Simulation summary

Q: What does PET-MAD-S 1.6 (machine-learned potential) give for the indium aluminum telluride InAlTe2 (R-3m) (uniaxial strain ∥ [11-20]: -2.4%)?
A: The strain energy per atom is 3.032 meV atom⁻¹ and the uniaxial normal stress (compression negative) is -1.393 GPa.

Q: What does PBEsol give for the tantalum manganese germanide TaMnGe4 (C2/m) (uniaxial strain ∥ [010]: +2.4%)?
A: The maximum distance from Mn to its first-shell neighbors is 2.826 Å and the average transverse strain is -0.668 %.

Q: What does HSE06 give for CdCsIBr2 (P4/mmm) (cell parameters taken from CsPbIBr2)?
A: The computed minimum vertical band gap is 1.190 eV.

Q: What does revPBE give for Ta2O5 (Cmmm) (+2.25% biaxial strain in the (001) plane, other dimensions held) (remark: without LO-TO splitting)?
A: The maximum zone-center phonon frequency (no LO-TO splitting) is 724 cm-1.

Q: What does PBE give for the Mg-Pt-Ag-Ga compound MgPtAgGa (F-43m) (at a pressure of 8 GPa)?
A: The electronic density of states near the Fermi level (within about 0.2 eV) is 0.306 states/eV per atom and the ⟨v_F⟩ is 10.57 10⁵ m/s.

Q: What does r2SCAN give for vacancy-ordered double perovskite PtCs2I6 (cell parameters taken from Rb2PtI6) (remark: doubtful)?
A: The m_h* (harmonic average over directions) is 0.822 m_0.

Q: What does PET-OMat-S (machine-learned potential) give for PbSi3CGe3 (R3m) (remark: without LO-TO splitting)?
A: The maximum zone-center phonon frequency (no LO-TO splitting) is 558 cm-1.

Q: What does revTPSS give for the Au-Ag-Zn compound AuAgZn2 (Fm-3m)?
A: The electronic density of states near the Fermi level (within about 0.2 eV) is 0.230 states/eV per atom and the ⟨v_F⟩ is 14.48 10⁵ m/s.

Q: What does LDA+U give for the lead iron bismuth oxide Pb2FeBiO6 (Fm-3m) (at a pressure of 7.5 GPa) (remark: not the ground state)?
A: The net spin moment is 0.37 Bohr magnetons per atom.

Q: What does RPBE give for ZnO (P42/mnm) (+2% uniaxial strain along [001], other dimensions held)?
A: The strain energy per atom is 2.965 meV atom⁻¹ and the uniaxial normal stress (compression negative) is 3.730 GPa.

Q: What does PET-OMat-S (machine-learned potential) give for In4PAsSb2 (P1) (remark: without LO-TO splitting)?
A: The maximum zone-center phonon frequency (no LO-TO splitting) is 279 cm-1.

Q: What does LDA (VWN) give for the tin zirconium sulfide SnZrS2 (R-3m)?
A: The electronic density of states near the Fermi level (within about 0.2 eV) is 0.568 states/eV per atom and the ⟨v_F⟩ is 5.433 10⁵ m/s.

Task: estimate the PBEsol result for the titanium vanadium oxide Ti5VO10 (Amm2) (biaxially strained by +3% in the (001) plane, cell otherwise fixed).
Answer: computed VBM–CBM gap 0.00 eV

Q: What does PBEsol give for the vanadium niobium oxide VNbO4 (Pc)?
A: The cell volume per atom is 10.8 A^3/atom.

Task: estimate the r2SCAN result for In3PAs2 (I-4m2).
Answer: average electron effective mass 0.03 m_0

Task: estimate the r2SCAN result for In4P2AsSb (I-42m).
Answer: cell volume per atom 28.6 A^3/atom

Q: What does EAM (force field) give for the Co-Cu compound CoCu3 (P-6m2)?
A: The bulk elastic modulus is 137 GPa.

Task: estimate the LDA result for the barium scandium hafnium oxide BaSc2HfO6 (P4/mmm).
Answer: computed minimum vertical band gap 1.517 eV

Task: estimate the vdW-DF result for GaBN2 (P-62m) (at a pressure of 1 GPa).
Answer: average electron effective mass 0.37 m_0

Task: estimate the WC result for the Fe-Co-Ni compound Fe2CoNi (P4/mmm) ((001)-plane biaxial strain: +2%).
Answer: net spin moment 1.93 Bohr magnetons per atom

Q: What does PBE give for an isolated sheet of WSSe (remark: without LO-TO splitting)?
A: The maximum zone-center phonon frequency (no LO-TO splitting) is 408 cm-1.

Task: estimate the LDA result for Ga2AlAs3 (Cm) (remark: doubtful: it includes the strain energy of another functional's geometry).
Answer: formation energy -0.38 eV per atom

Q: What does PBE give for VPtS4 (C2/m)?
A: The electronic density of states near the Fermi level (within about 0.2 eV) is 0.357 states/eV per atom, the spin polarization P close to the Fermi level is 72.31 % and the maximum local spin moment is 1.456 μB.

Q: What does PET-OMat-S (machine-learned potential) give for the lanthanum cobalt aluminum arsenide La2Co2AlAs (P4mm)?
A: The minimum optical phonon frequency ω_min at the Γ point (imaginary modes negative) is 80.27 cm-1.

Task: estimate the mBJ result for InCsP2S6 (Imm2).
Answer: m_h* (harmonic average over directions) 0.950 m_0

Task: estimate the PBE result for the Ca-Zn compound CaZn5 (F-43m).
Answer: computed VBM–CBM gap 0.00 eV

Q: What does HSE06 give for LiBiTeO6 (Imma)?
A: The computed VBM–CBM gap is 1.62 eV.

Q: What does PBEsol give for the potassium gold arsenide K5AuAs2 (P6_3/mmc)?
A: The average electron effective mass is 0.23 m_0.

Task: estimate the PET-OMat-S (machine-learned potential) result for WMn3P2As2 (Pm) ((001)-plane biaxial strain: +1.2%).
Answer: strain energy per atom 2.798 meV atom⁻¹ and average in-plane stress (tensile positive) 2.615 GPa

Task: estimate the r2SCAN result for LaBi2FeO6 (R3).
Answer: computed VBM–CBM gap 1.91 eV

Task: estimate the PBE0@PBE result for Na2AlBZrO6 (R3m).
Answer: computed minimum vertical band gap 5.382 eV

Q: What does PET-MAD-S 1.6 (machine-learned potential) give for zinc-blende AlSb ([110] axis strained by +1.6%, remaining dimensions unchanged)?
A: The minimum optical phonon frequency ω_min at the Γ point (imaginary modes negative) is 297.0 cm-1.